Simulation summary

crystal & symmetry & case & method & remark & result \\
\hline
amorphous InGaZnO_x (In/Ga/Zn molar ratio 1/3/2) & - & In atom (bonded to 5 O at 2.05 to 2.32 Å), defect-free, quenched sample 5 & DFT (r2SCAN) & such values missed their lab check, which had only other elements; a learned potential made the glass & quadrupole coupling C_Q of ¹¹⁵In 253 MHz; field-gradient asymmetry η 0.53 \\
bare NiAl(110) & - & Cl atom (bonded to Ta) of intact adsorbed TaCl5, coverage 1.08 per nm² & r²SCAN ΔSCF on r²SCAN+rVV10 geometries & its lab check passed, but had no case like this; a charge-transfer final state, so the main line may lie higher & core-level Cl 2p3/2 binding energy (from the Fermi level, calibrated to one measured line) 197.65 eV \\
Mo at the coincidence interface of Ru(0001) with two sheets of graphene & - & one solute atom per 0.82 nm², matched at 13:16 surface cells, rotated by 13.9°, graphene strained by -1% and -1% & RPBE+D4 & not checked against measurements; an idealized interface, with no sites tried inside the graphene & segregation energy from a substitutional site in bulk Ru (negative if bound) (most stable site) -0.35 eV \\
monoclinic hafnium dioxide & - & N_{i}, net spin 0 μB at charge +3 and 1 μB at charge +2 & DD-r²SCAN & such values missed their lab check & vertical emission energy if radiative (electron capture at charge +3) 3.92 eV \\
Cu2O(100) with 5.6 bridging OH per nm² (a model of copper's native oxide) & - & reaction O-[C6H11]* + Hf(NMe2)4 → O-Hf(NMe2)3* + [C6H11]NMe2 (Hf(NMe2)4 = tetrakis(dimethylamido)hafnium) at a full inhibitor layer of 3-hexyne (bound by hexyne + H* → C6H11*; 2.8 per nm²), less one molecule per cell,, 1.43 nm² cell, gas at 10 Pa & transition-state theory on rev-vdW-DF2//r²SCAN+rVV10 & not checked against measurements; an unconfirmed saddle; other bonds change too; the separated products may be too high; with estimated vibrations & log10 of the net rate per site in s⁻¹, ignoring competing reactions (150 °C) -19.5; log10 of the net rate per site in s⁻¹, ignoring competing reactions (250 °C) -17.0; log10 of the net rate per site in s⁻¹, ignoring competing reactions (350 °C) -15.3 \\
CH3C(C)CHC(C)CH3* → CH3C(C)CH* + CH3CC* on Ru(0001) precovered with 9.8 O atoms/nm² & - & 1.02 nm² cell & RPBE//rev-vdW-DF2 & not checked against measurements & reaction energy (each species adsorbed separately) 1.47 eV \\
α-quartz silicon dioxide & P3221 & C_{Si}–N_{O} pair, charge -1, C1 symmetry, local vibrational mode: the 3rd highest of 4, in a phonon gap & DFT (r2SCAN) & the structure may be metastable in r2SCAN & share of the mode's kinetic energy (on a Si 1.63 Å from the defect's N) 0.03 \\
CH3OH* → CH3O* + H* on Rh(111) & - & - & harmonic transition-state theory on r²SCAN+rVV10//rev-vdW-DF2 & the same calculation in rev-vdW-DF2 missed its lab check on barriers; the slab's lower magnetic state isn't used & log10 of the forward rate constant in s⁻¹ (200 °C) 5.6; log10 of the forward rate constant in s⁻¹ (300 °C) 6.8; log10 of the forward rate constant in s⁻¹ (400 °C) 7.7; log10 of the backward rate constant in s⁻¹ (300 °C, per site at unit coverages) 3.9; log10 of the reaction probability per collision from the gas (300 °C) -2.4 \\